a free-standing (111) film of 5 cation layers cut from polar orthorhombic (Pca21) ZrO2, polar axis c, with 4 × (O replaced by NH) on each face per 46 Å² cell by PBEsol on r²SCAN+rVV10 geometries (remark: not checked against measurements; includes the effect of the field from its faces' net charge) → excess energy normalised to surface area, averaged over both sides, taking the crystal and free NH3 and H2O at 0 K as zero 2.665 J m-2, E_rel w.r.t. bulk monoclinic P21/c, NH3(g) and H2O(g) at 0 K 813.4 meV per cation, surface functionalization energy per O replaced by NH (from the bare film, reactant NH3, byproduct H2O, negative if downhill) 0.981 eV
free-standing (111) slab of cubic (Fm-3m) HfO2 with 5 cation layers, 44 Å² surface cell, 4 H2O added to each of the top and bottom faces by PBEsol on r²SCAN+rVV10 geometries (remark: not checked against measurements; the film left that phase as it relaxed, and what it became depends on the search) → surface excess energy per unit area relative to the parent crystal and gaseous H2O at 0 K, averaged over both sides -0.635 J m-2, ΔE vs. bulk m-phase (P21/c) and free H2O at 0 K 29.0 meV per cation
isolated slab with 6 metal-atom layers built from bulk P42/nmc Hf0.5Zr0.5O2 in the (100) orientation, 3.6 x 3.6 x 5.2 Å reference cell for hkl, interleaved Hf and Zr planes, uncovered surfaces by HSE06 on r²SCAN+rVV10 geometries (remark: not checked against measurements; the film left that phase as it relaxed, and what it became depends on the search) → slab energy in excess of the bulk crystal divided by the total area of both surfaces 1.139 J m-2, E_rel (reference: bulk monoclinic P21/c) 563.8 meV per cation, magnitude of the vacuum-level step across the film 0.00 eV